First-principles data

When Heusler ZnNi2Ge is calculated with GGA-PBE (remark: without LO-TO splitting), the highest optical phonon frequency at Γ is 205 1/cm.